Simulation summary

According to r²SCAN+rVV10, Ba4Ga2Te2S5 (P4/mbm) (T/K = 600) has a lattice thermal conductivity along the a axis of 0.93 W m-1 K-1, a κ_L,b of 0.93 W m-1 K-1 and a lattice part of the thermal conductivity along c of 1.1 W m-1 K-1.

According to r²SCAN, MgIrO4 (Pnc2) (at 600 K) has a lattice contribution to the thermal conductivity along a within one grain of size 100 nm of 3.7 W m-1 K-1, a phonon thermal conductivity in the b direction inside one 100 nm grain of 6.4 W m-1 K-1 and a κ_L along c in a single 100 nm grain of 9.2 W m-1 K-1.

At the r²SCAN+rVV10 and PBEsol+U level, MgMn3Te4 (P-4m2) shows a wavenumber of the most intense infrared band of 189 cm^-1, an intensity of the strongest IR band of 503 km/mol, an IR intensity summed over all modes of 1349 km/mol and a frequency of the highest polar LO mode of 296 cm^-1.

At the PBEsol with spin–orbit coupling level, ScAu2 (I4/mmm) shows a plasma frequency ω_p of 4.4 eV, a Fermi velocity v_F (rms) of 0.62 ×10⁶ m/s, a total DOS at the Fermi level (both spins) of 0.35 per eV per atom, an electron-phonon coupling parameter λ_ep of 0.18, an electron–phonon transport coupling constant λ_tr of 0.19 and a λ_tr-weighted median phonon energy of 11 meV.